## Y3TaO7 in C2221
r²SCANh results
net magnetic moment: 0.00 μB/atom

## Sc2Ti4N5 in C2/m
r2SCAN results
net magnetic moment: 0.00 μB/atom

## YPd5Ag2Hg2 in Cmmm
r2SCAN results
net magnetic moment: 0.00 μB/atom

## Sc4ZrN5 in Immm
r²SCAN+rVV10 results
net magnetic moment: 0.00 μB/atom

## RbHf8N9 in P-3m1
r2SCAN results
net magnetic moment: 0.00 μB/atom

## monoclinic Ni2Ge in C2/m, no. 12
r2SCAN results
remark: the magnetic order is undecided
net magnetic moment: 0.06 μB/atom

## Mg3VS4 in Cmmm
r2SCAN results
net magnetic moment: 0.00 μB/atom

## tetragonal Ag2BeSnTe4 in I-42m, no. 121
r²SCAN+rVV10 results
net magnetic moment: 0.00 μB/atom

## rhombohedral FeB2 in R-3m, no. 166
r2SCAN results
net magnetic moment: 0.00 μB/atom

## tetragonal Li7BiTe2 in I4/mmm, no. 139
r²SCANh results
net magnetic moment: 0.00 μB/atom

## rhombohedral TlZnScSe3 in R3m, no. 160
HSE06 results
net magnetic moment: 0.00 μB/atom

## tetragonal MgTa2F12 in I41/amd, no. 141
r2SCAN results
net magnetic moment: 0.00 μB/atom